First-principles data

Task: estimate the HSE06 hybrid DFT result for Ba1 P2 Sn2 (space group No. 166).
Answer: calculated minimum direct energy gap 0.19 eV

Task: estimate the r²SCAN+U+rVV10 result for As2 Mg9 Mn1 O16 (space group No. 166).
Answer: calculated minimum direct energy gap 3.89 eV

Task: estimate the HSE06 hybrid DFT result for Cu5 H10 K7 Si5 (space group No. 150).
Answer: calculated minimum direct energy gap 2.19 eV, D_calc 1.91 g/cm^3 and decomposition energy ΔEd (compound minus competing phases) 201 meV atom⁻¹

Task: estimate the r²SCAN+U result for Ni4 O9 V2 (space group No. 165).
Answer: calculated minimum direct energy gap 1.30 eV

Task: estimate the HSE06 hybrid DFT result for Be2 Cl6 Mg1 (space group No. 33).
Answer: calculated minimum direct energy gap 6.70 eV and D_calc 2.21 g/cm^3

Q: What does HSE06 hybrid DFT give for Al7 Te10 (space group No. 155)?
A: The calculated minimum direct energy gap is 2.16 eV.

Q: What does r²SCAN+rVV10 give for GeS2-II?
A: The calculated minimum direct energy gap is 3.10 eV.

Task: estimate the r²SCANh result for Ba1 O6 Pb1 Ti2 (space group No. 160).
Answer: calculated minimum direct energy gap 3.83 eV, calculated SOC-corrected band gap 3.55 eV, D_calc 7.02 g/cm^3 and decomposition energy ΔEd (compound minus competing phases) 9 meV atom⁻¹

Task: estimate the HSE06 hybrid DFT result for Br2 F1 Sc1 (space group No. 71).
Answer: calculated minimum direct energy gap 4.25 eV

Q: What does HSE06 hybrid DFT give for Au3 Bi1 La3 Sb3 (space group No. 5)?
A: The calculated minimum direct energy gap is 1.01 eV, the D_calc is 9.85 g/cm^3 and the decomposition energy ΔEd (compound minus competing phases) is 1 meV atom⁻¹.

Task: estimate the HSE06 hybrid DFT result for Mg1 Sb2 Se2 Te2 (space group No. 166).
Answer: calculated minimum direct energy gap 0.66 eV

Task: estimate the HSE06 hybrid DFT result for MgZn4InAlO8 (space group Pm).
Answer: calculated minimum direct energy gap 2.87 eV